F-covered Si₀.₅Ge₀.₅(100) surface (2×1, 1 F on each dimer atom), etch step (*Ge)(*Si)SiF2 + F2(g) → (*Ge)SiF3 + *SiF (F2 breaking the Si-Si back bond; once the site has reacted with 1 F2), at the Si whose 2.34 Å bond ruptures, initially bound to F at 1.59 and 1.59 Å, Si at 2.34 Å and Ge at 2.38 Å, lateral cell area 1.22 nm² by r2SCAN+rVV10 (remark: one random arrangement of the alloy) -> shift in the out-of-plane dipole per cell relative to the pre-step surface (positive toward vacuum, after reaction and loss of any volatile product) -0.03 e Å
clean α-quartz SiO₂(0001) with its dangling bonds closed by Si-O-Si linkages, reaction SiH2(NEt2)2 → SiH2(NEt2)* + NEt2* (dissociative adsorption), simulation cell of area 1.44 nm² by r2SCAN+rVV10 (remark: the saddle may be that of another motion) -> outward dipole change Δμ per cell (TS − initial surface) 0.58 e Å
(111)-oriented germanium in which every top surface atom carries one H atom, etch step (*Ge)3GeH + F(g) → (*Ge)3Ge• + HF(g) (F• taking H), in-plane cell area of 1.25 nm² by r2SCAN+rVV10 -> shift in the out-of-plane dipole per cell relative to the pre-step surface (positive toward vacuum, after reaction and loss of any volatile product) -0.03 e Å
clean hexagonal La₂O₃(0001), etch step *La + *OH + HF(g) → *La-F + H2O(g) (HF turning OH into H2O; once the site has reacted with 1 HF), in-plane cell area of 1.20 nm² by r2SCAN+rVV10 -> shift in the out-of-plane dipole per cell relative to the pre-step surface (positive toward vacuum, after reaction and loss of any volatile product) -0.07 e Å
Si (001) 2x1 (clean surface), reaction GeH3SiH3(g) → GeH2SiH3* + H* (dissociative adsorption) at facing atoms of two dimer rows (bare Si and bare Si), simulation cell of area 2.36 nm² by r2SCAN+rVV10 (remark: a state with two lone dangling bonds may have a lower, spin-polarized form) -> surface-normal dipole change per cell (outward positive), from the surface before the step to the adsorbed products 0.43 e Å
adsorbate-free (11̄02) surface of alpha-phase Al₂O₃, etch step Cl2(g) → Cl (on 1 Al) + Cl (on 1 O) (Cl2 breaking its Cl-Cl bond), in-plane cell area of 1.22 nm² by r2SCAN+rVV10 -> change Δp in the outward component of the cell's electric dipole moment from the starting surface to the final state with products adsorbed -0.41 e Å
non-crystalline HfO₂ bearing 6.7 surface OH groups per nm², reaction O-TiCl3* + H2O → O-TiCl2(OH)* + HCl (co-reactant's ligand exchange; following O-H* + TiCl4 → O-TiCl3* + HCl; the grafted Ti is bonded to one O and one OH of the surface), simulation cell of area 1.19 nm² by r2SCAN+rVV10 (remark: one patch of a glass that a learned potential made) -> shift in the cell's dipole toward the vacuum after the step and purge of any gaseous product, referenced to the pre-step surface 0.10 e Å
clean InP(110), reaction Si2H6(g) → SiH3* + SiH3* (dissociative adsorption; SiH3 goes to the In atom and SiH3 to the P atom) at two bonded surface atoms (bare In and bare P), 1.47 nm² cell by r2SCAN+rVV10 -> shift in the cell's dipole toward the vacuum after the step and purge of any gaseous product, referenced to the pre-step surface 0.00 e Å